Calculated properties

At the transition-state theory on HSE06-D3(BJ)//r2SCAN+rVV10 level, dichlorobis(cyclopentadienyl)hafnium adsorbed on a full inhibitor layer of acetic acid (bound by AcOH + OH* → C2H3O2* + H2O; 3.4 per nm²) on amorphous SiO2 with 4.1 OH per nm² (1.45 nm² cell) (remark: not checked against measurements; one patch of a glass that a learned potential made; the slab has a lower form; with estimated vibrations) shows an Arrhenius activation energy E_a,des for desorption of the intact molecule, T = 250 °C of 0.90 eV, a log10 of the molecular desorption rate constant in s⁻¹ at 150 °C of 6.9, a log10 of the molecular desorption rate constant in s⁻¹ at 250 °C of 8.9 and a log10 of the molecular desorption rate constant in s⁻¹ at 350 °C of 10.3.